Calculated properties

Crystal & Case & Theory & Remark & net per-cycle Si growth at 300 °C [atoms/nm²] & net per-cycle Ti growth at 300 °C [atoms/nm²] & net per-cycle Si growth at 400 °C [atoms/nm²] & net per-cycle Ti growth at 400 °C [atoms/nm²] \\
\hline
thermal ALD of TiSi2 on Si-terminated C49-TiSi2(021) (axes a < c < b) from Ti(CH3)2Cp2, then SiH3N(CH3)2 & doses: 10 Pa for 2 s then 100 Pa for 10 s, with 5 s purges & a mean-field microkinetic model on rev-vdW-DF2 (worse than guessing on published processes) & this model missed its lab check; the model has no sink for the precursor's carbon, so any that stays limits growth; no growth of TiSi2, with solid SiC favoured; that may be false, as this functional puts deposition too far uphill & 0.00 & 0.00 & 0.00 & 0.00 \\